DFT results

## GaInSe<sub>2</sub>Te (space group R3m)
LDA results
enthalpy of formation: -0.34 eV atom⁻¹

## TaSi3Ge4 (space group P-43m)
SevenNet-0 (machine-learned potential) results
enthalpy of formation: 0.31 eV atom⁻¹

## Pb<sub>2</sub>Si<sub>3</sub>C<sub>3</sub>Sn<sub>2</sub> (space group R3m)
LDA results
enthalpy of formation: 0.34 eV atom⁻¹

## ordered Zr<sub>0.5</sub>Ti<sub>0.5</sub>NiSi<sub>2</sub> (space group Pm)
rSCAN results
remark: doubtful: it includes the strain energy of another functional's geometry
enthalpy of formation: -0.57 eV atom⁻¹

## Ni<sub>3</sub>Pt<sub>3</sub>CoMn (space group P-4m2)
LDA results
enthalpy of formation: -0.08 eV atom⁻¹

## ordered InAs<sub>0.2</sub>Sb<sub>0.8</sub> (space group P4/mmm)
LDA results
enthalpy of formation: 0.10 eV atom⁻¹

## GaMoMg<sub>14</sub> (space group Amm2)
PET-OMat-S (machine-learned potential) results
enthalpy of formation: 0.08 eV atom⁻¹

## Ti<sub>6</sub>ZrN<sub>7</sub> (space group C2/m)
optB88-vdW results
remark: doubtful: it includes the strain energy of another functional's geometry
enthalpy of formation: -1.98 eV atom⁻¹

## Zn<sub>2</sub>Ge (space group Fd-3m)
PET-OMat-S (machine-learned potential) results
enthalpy of formation: 0.18 eV atom⁻¹

## Pb3HgS2Se2 (space group Cm)
PBEsol results
remark: doubtful: it includes the strain energy of another functional's geometry
enthalpy of formation: -0.32 eV atom⁻¹

## ordered Mg<sub>0.2</sub>Zn<sub>0.8</sub>O (space group R3m)
PBEsol results
enthalpy of formation: -1.70 eV atom⁻¹

## Ag<sub>3</sub>Fe<sub>3</sub>Sb<sub>2</sub> (space group P4mm)
r²SCAN results
remark: doubtful: it includes the strain energy of another functional's geometry
enthalpy of formation: 0.20 eV atom⁻¹

## Hf<sub>3</sub>SnPb<sub>2</sub>O<sub>9</sub> (space group P-3m1)
PBE results
remark: doubtful: it includes the strain energy of another functional's geometry
enthalpy of formation: -2.61 eV atom⁻¹

## ordered Rb<sub>0.5</sub>K<sub>0.5</sub>AlBr<sub>4</sub> (space group Cmmm)
LDA results
enthalpy of formation: -1.59 eV atom⁻¹

## ordered LuGa<sub>0.5</sub>Al<sub>0.5</sub>O<sub>3</sub> (space group Cm)
PBEsol results
enthalpy of formation: -2.93 eV atom⁻¹

## LuY<sub>2</sub>LaO<sub>6</sub> (space group Cm)
PBE results
enthalpy of formation: -3.52 eV atom⁻¹

## Ir<sub>3</sub>PtGeSi<sub>3</sub> (space group Pm)
SCAN results
remark: doubtful: it includes the strain energy of another functional's geometry
enthalpy of formation: -0.74 eV atom⁻¹

## Sc<sub>2</sub>OSeTe (space group P1)
LAK results
remark: doubtful: it includes the strain energy of another functional's geometry
enthalpy of formation: -2.02 eV atom⁻¹

## Zr2V2GeSi (space group P4mm)
optB88-vdW results
remark: doubtful: it includes the strain energy of another functional's geometry
enthalpy of formation: -0.66 eV atom⁻¹

## ordered Hf<sub>0.5</sub>Ti<sub>0.5</sub>S<sub>2</sub> (space group I-4m2)
PBE results
enthalpy of formation: -1.29 eV atom⁻¹

## ordered ZnS<sub>0.5</sub>Se<sub>0.5</sub> (space group P3m1)
PET-MAD-S 1.6 (machine-learned potential) results
enthalpy of formation: -0.93 eV atom⁻¹

## ordered MgZr<sub>0.5</sub>Ti<sub>0.5</sub>O<sub>3</sub> (space group P4/mmm)
r²SCAN results
enthalpy of formation: -2.71 eV atom⁻¹

## NbTiGe<sub>2</sub> (space group Cmmm)
PET-OMat-S (machine-learned potential) results
enthalpy of formation: -0.33 eV atom⁻¹

## ordered Si<sub>0.5</sub>Ge<sub>0.5</sub> (space group I-4m2)
LDA results
enthalpy of formation: 0.30 eV atom⁻¹